At the r²SCAN level, a Ga dangling bond (backed by three N) near the interface of Si3N4 on the polar faces of Al0.25Ga0.75N (0.6 Å into the Al0.25Ga0.75N from interface 1, the metal face, (0001), of Al0.25Ga0.75N against Si3N4, total charge +1, reaction: Ga-H + H on an anion → bare Ga + H2) (remark: one path at one site in one model; not checked against measurements) shows a reactant-state energy relative to the separated neutral dangling bond, H₂ gas molecule and hole at the top of the Al₀.₂₅Ga₀.₇₅N valence band of -3.08 eV, an E_TS relative to isolated DB⁰ + H₂(g) + h⁺ at the Al₀.₂₅Ga₀.₇₅N VBM of -1.78 eV and an E_FS relative to isolated DB⁰ + H₂(g) + h⁺ at the Al₀.₂₅Ga₀.₇₅N VBM of -2.16 eV.